DFT results

| Compound | Symmetry | Case | Method | Remark | Result |
|---|---|---|---|---|---|
| rhombohedral C3 W2 Zr2 | R$\bar{3}$m | - | DFT-PBEsol | without LO-TO splitting | highest-frequency Γ mode without LO–TO splitting 661 cm^-1 |
| tetragonal Pd1 V1 | P4/mmm | - | DFT (r2SCAN) | - | heat of formation -0.19 eV atom⁻¹ |
| trigonal Be1 Te4 Zn3 | P3m1 | - | AM05 | doubtful: it includes the strain energy of another functional's geometry | heat of formation -0.36 eV atom⁻¹ |
| trigonal As2 F2 O6 Zr1 | P$\bar{3}$m1 | - | HSE06+D3 | - | theoretical min. direct gap 5.874 eV |
| trigonal In3 N2 P1 | P3m1 | under uniaxial strain of +3% in the [11$\bar{2}$0] direction, other dimensions fixed | DFT-PBEsol | - | lowest ω$_{opt}$(Γ) (< 0 if imaginary) 35.90 cm^-1 |
| orthorhombic ordered Ba$_{0.75}$Sr$_{0.25}$O$_{2}$ | Immm | - | MACE-MPA-0+D3(BJ) (machine-learned potential) | - | elastic Debye temperature θ$_{D}$ 323.6 K |
| monoclinic Br2 Cl2 Hg1 K2 | C2/m | - | DFT (r2SCAN) | - | electron effective mass m* 0.43 m0 |
| tetragonal O4 Sr2 Ta1 | I4/mmm | pressure: 2 GPa | HSE12 | - | N(E) within ~0.2 eV of E$_{F}$ 0.220 states/eV per atom |
| tetragonal Mg1 Rh2 W1 | P4/mmm | +4.5% biaxial (100) strain at constant perpendicular cell length | PET-OMAD-S (machine-learned potential) | without LO-TO splitting | highest-frequency Γ mode without LO–TO splitting 218 cm^-1 |
| Pt2CuGa | P4/mmm | on the lattice of Pt2CuAl | HISS | - | N(E) within ~0.2 eV of E$_{F}$ 0.169 states/eV per atom; mean carrier speed at the Fermi energy 8.432 10⁵ m/s |
| rhombohedral Al3 As2 In1 Sb2 | R3m | - | DFT (r2SCAN) | - | electron effective mass m* 0.11 m0 |
| tetragonal Ga1 Nb1 Pt6 | P4/mmm | - | DFT-PBEsol | - | N(E) within ~0.2 eV of E$_{F}$ 0.334 states/eV per atom; isotropic shear modulus μ (Hill approximation) 95.66 GPa; E$_{Hill}$ 255.4 GPa; C$_{11}$ 359.1 GPa; C$_{12}$ 212.8 GPa; C$_{13}$ 207.5 GPa |